{"formula": "Y₂BiTe", "sg": "R3̄m, rhombohedral", "case": "(112̄0) face, film 10.9 angstroms in thickness", "xc": "DFT-LDA", "vacuum work function [eV]": 3.54}
{"formula": "Rh₃Ga", "sg": "Pmmn, orthorhombic", "case": "(100) face, film 4.4 angstroms in thickness", "xc": "rev-vdW-DF2", "vacuum work function [eV]": 5.13}
{"formula": "Ag₅BiTe₆", "sg": "C2/m, monoclinic", "case": "(010) face, film 6.2 angstroms in thickness", "xc": "r2SCAN meta-GGA", "vacuum work function [eV]": 4.87}
{"formula": "Ti₃Ni₂", "sg": "P4/mmm, tetragonal", "case": "(110) face, film 6.3 angstroms in thickness", "xc": "r2SCAN+rVV10", "vacuum work function [eV]": 4.04}
{"formula": "NbVC", "sg": "C2/m", "case": "(010) surface, 6.0 Å film", "xc": "r2SCAN+D3(BJ)-ATM", "vacuum work function [eV]": 3.35}
{"formula": "V₃PtN", "sg": "C2/m, monoclinic", "case": "(100) face, film 4.4 angstroms in thickness", "xc": "HSE06 hybrid DFT", "remark": "doubtful", "vacuum work function [eV]": 4.72}
{"formula": "CaMgCu", "sg": "P4/nmm", "case": "(100) surface, 16.9 Å film", "xc": "GGA-PBEsol", "vacuum work function [eV]": 3.14}
{"formula": "Zr₂Co₂Sn", "sg": "Cmmm, orthorhombic", "case": "(100) face, film 3.9 angstroms in thickness", "xc": "DFT-LDA", "vacuum work function [eV]": 3.58}
{"formula": "Ta₂WSi₂", "sg": "P4/mbm, tetragonal", "case": "(101) face, film 12.4 angstroms in thickness", "xc": "HISS", "vacuum work function [eV]": 4.06}
{"formula": "EuPdGe₃", "sg": "I4mm, tetragonal", "case": "(100) face, film 8.9 angstroms in thickness", "xc": "r2SCAN meta-GGA", "vacuum work function [eV]": 4.11}
{"formula": "Nb", "case": "(111) film, about 11 Å thick, with W for the outermost Nb", "xc": "HSE06 hybrid DFT", "vacuum work function [eV]": 5.14}
{"formula": "ordered Ba₀.₅Sr₀.₅Au₂", "sg": "Immm, orthorhombic", "case": "(100) face, film 4.7 angstroms in thickness", "xc": "HSE06 hybrid DFT", "remark": "doubtful", "vacuum work function [eV]": 3.59}
{"formula": "Ni4ZnAl3", "sg": "P4/mmm", "case": "(110) surface, 6.1 Å film", "xc": "HSE06 hybrid DFT", "vacuum work function [eV]": 4.83}
{"formula": "V₂GaC MAX phase", "case": "(101̄0) face, film 10.0 angstroms in thickness", "xc": "GGA-PBEsol", "vacuum work function [eV]": 4.00}
{"formula": "MoCo₂Al", "sg": "P4/mmm, tetragonal", "case": "(110) face, film 7.6 angstroms in thickness", "xc": "DFT-LDA", "vacuum work function [eV]": 4.91}
{"formula": "MgY₂Se₃", "case": "(001) slab, slab thickness of about 9 Å, surface indexed in the ordered cell", "xc": "HSE06 hybrid DFT", "vacuum work function [eV]": 2.13}
{"formula": "Ag₈In₃", "sg": "C2/m, monoclinic", "case": "(110) face, film 3.7 angstroms in thickness", "xc": "BEEF-vdW", "vacuum work function [eV]": 4.26}
{"formula": "Pt₂NiZn", "sg": "I4/mmm, tetragonal", "case": "(100) face, film 7.8 angstroms in thickness", "xc": "HSE06 hybrid DFT", "vacuum work function [eV]": 4.69}
{"formula": "Sc6Sb3AsSe2", "sg": "C2/m", "case": "(010) surface, 11.8 Å film", "xc": "r2SCAN+D3(BJ)", "vacuum work function [eV]": 3.69}
{"formula": "Ag₂PdSn", "sg": "P6̄m2, hexagonal", "case": "(112̄0) face, film 9.0 angstroms in thickness", "xc": "GGA-PBEsol", "vacuum work function [eV]": 4.32}
{"formula": "Mo₄ReS₈Se₂", "sg": "Cm, monoclinic", "case": "freestanding sheet, 2 layers thick", "xc": "TASK", "vacuum work function [eV]": 3.96}
{"formula": "Mg2LaPt", "sg": "Cmcm", "case": "(010) surface, 15.5 Å film", "xc": "r2SCAN+SOC", "vacuum work function [eV]": 2.64}
{"formula": "Ti₂Ge", "sg": "P4/nmm, tetragonal", "case": "(101) face, film 9.7 angstroms in thickness", "xc": "r2SCAN meta-GGA", "vacuum work function [eV]": 3.04}
{"formula": "Ca3YZr2N6", "case": "(010) film, about 10 Å thick ({11-20} on the underlying hexagonal axes)", "xc": "r2SCAN meta-GGA", "vacuum work function [eV]": 3.87}
{"formula": "La₆ZnGa₅", "sg": "Immm, orthorhombic", "case": "(001) face, film 7.9 angstroms in thickness", "xc": "HSE06 hybrid DFT", "vacuum work function [eV]": 3.37}
{"formula": "TaRu₅Si₄", "case": "(101) slab, thickness t ≈ 9 Å (ordered-cell indices), Ir substitution at the outermost Ru sites", "xc": "HSE06 hybrid DFT", "vacuum work function [eV]": 4.74}
{"formula": "Y₂ScAu", "sg": "Imm2, orthorhombic", "case": "(010) face, film 12.7 angstroms in thickness", "xc": "DFT-LDA", "vacuum work function [eV]": 3.54}
{"formula": "V₅Cr₄", "sg": "I4/mmm, tetragonal", "case": "(100) face, film 8.7 angstroms in thickness", "xc": "r2SCAN meta-GGA", "vacuum work function [eV]": 4.07}
{"formula": "TiAl", "sg": "R3̄m, rhombohedral", "case": "(101̄1) face, film 10.0 angstroms in thickness", "xc": "GGA-PBEsol", "vacuum work function [eV]": 4.22}
{"formula": "La₆InSn₂", "sg": "P6̄2m, hexagonal", "case": "(101̄0) face, film 7.5 angstroms in thickness", "xc": "GGA-PBEsol", "vacuum work function [eV]": 2.97}
{"formula": "NiFe", "sg": "I41/amd", "case": "(101) surface, 12.5 Å film", "xc": "HSE12s", "remark": "doubtful", "vacuum work function [eV]": 3.92}
{"formula": "SrPdAl₃", "case": "(100) slab, ~13 Å thick", "xc": "GGA-PBEsol", "vacuum work function [eV]": 3.84}